According to DFT-PBEsol, orthorhombic LuScAl2O6 (space group #44) (at the lattice parameters of LaScAl2O6) has a mean distance to the nearest neighbour of 1.970 Å and a mean distance from the Lu site to its 5 nearest neighbours of 2.261 Å.
According to DFT-PBEsol, a two-dimensional crystal of Sb2S3 (biaxial in-plane strain ε = +1%) has an ionization potential of 5.85 eV.
At the MACE-MPA-0 (machine-learned potential) level, orthorhombic Fe3Rh4In (space group #47) shows a formation energy of -0.11 eV per atom.
According to LAK, orthorhombic VNbO4 (space group #65) (+3% equibiaxial strain in (001)) has a net magnetic moment of 0.33 μB per atom.
At the MACE-MPA-0+D3(BJ) (machine-learned potential) level, rhombohedral Ba2LaTaO6 (space group #148) shows a lowest optical phonon at the zone centre (negative if imaginary) of 29.30 cm⁻¹.
At the optB88-vdW level, monoclinic MgCdZn2O4 (space group #6) shows a formation energy of -1.99 eV per atom.
According to DFT-PBEsol, rhombohedral Pb2Si3C5 (space group #160) has a theoretical band gap of 0.00 eV.
According to DFT-PBEsol, marcasite-type FeSe2 (space group #58) (+3% strain applied along the [001] axis) (remark: doubtful; without LO-TO splitting) has a highest zone-center phonon frequency of 319 cm⁻¹.